Simulation summary

a rearranged form of fluorinated monoclinic HfO2(-111), with F, after adsorbing 0.8 HF per nm², 1.31 nm² cell by r2SCAN+rVV10 (remark: a rebuilt layer, which a real surface needn't reach; from a provisional projection) → ⟨ICOHP⟩ of F–Hf bonds, added F bound to 2 Hf -3.37 eV, average F–Hf ICOBI of added F atoms coordinated to 2 Hf 0.35